DFT results

* intermetallic MgSc3In2, film, in (10-10) orientation,, approximately 9 Å thick, {211} in cubic notation, with lead replacing the outermost indium: HSE DOS near EF (about ±0.2 eV) 0.621 states/eV per atom
* scandium vanadium boride (ScV2B6) (space group P6/mmm), (10-10)-oriented surface, d_slab = 18.1 Å: HSEsol DOS near EF (about ±0.2 eV) 0.192 states/eV per atom
* MgYAl (space group P63/mmc), (10-10) surface, 4.4 Å film: HSE DOS near EF (about ±0.2 eV) 0.786 states/eV per atom
* intermetallic W2Cr (space group I4/mmm): HSEsol DOS near EF (about ±0.2 eV) 0.367 states/eV per atom, mean Fermi velocity ⟨vF⟩ 7.415 10⁵ m/s
* (010)-oriented Pt2BaAsSb surface (space group P21/m), d_slab = 4.6 Å: HSE (remark: doubtful) DOS near EF (about ±0.2 eV) 0.350 states/eV per atom
* chromium zirconium tantalum carbide (CrZrTaC3) (space group Imm2): r²SCAN DOS near EF (about ±0.2 eV) 0.264 states/eV per atom, DOS spin polarization near EF 40.39 %, maximum local spin moment 2.397 μB
* (110)-oriented intermetallic Ti5NiGa4 surface (space group P4/mmm), d_slab = 5.9 Å: r²SCAN+rVV10 (remark: doubtful) DOS near EF (about ±0.2 eV) 1.027 states/eV per atom
* Rh (elemental rhodium) (space group Fm-3m), (001)-oriented surface, d_slab = 9.4 Å: r²SCAN DOS near EF (about ±0.2 eV) 1.467 states/eV per atom
* Sr2Pd2Bi3 (space group C2/m), (100) surface, 5.3 Å film: v2-sregTM DOS near EF (about ±0.2 eV) 0.301 states/eV per atom
* intermetallic Hf3Mn2Fe (space group P4/mmm): WC DOS near EF (about ±0.2 eV) 0.828 states/eV per atom, DOS spin polarization near EF -58.73 %, maximum local spin moment 0.833 μB
* (110)-oriented intermetallic HgTl surface (space group Pm-3m), d_slab = 10.6 Å: GGA-PBEsol (remark: doubtful) DOS near EF (about ±0.2 eV) 0.470 states/eV per atom
* hafnium nickel carbide (Hf2NiC) (space group Cmcm), (110)-oriented surface, d_slab = 13.1 Å: GGA-PBEsol DOS near EF (about ±0.2 eV) 0.596 states/eV per atom